- K2AuBr2Cl2 (space group Fmmm): r2SCAN+rVV10 shifted to the HSE06 gap calculated energy difference ΔE (absorption onset minus band gap) 0.25 eV, threshold energy for direct absorption of 10 per micrometer 1.57 eV, direct optical absorption coefficient α at λ = 589 nm 0.00 per μm, theoretical maximum power conversion efficiency of a 0.5 μm thick solar cell from direct absorption 10.7 %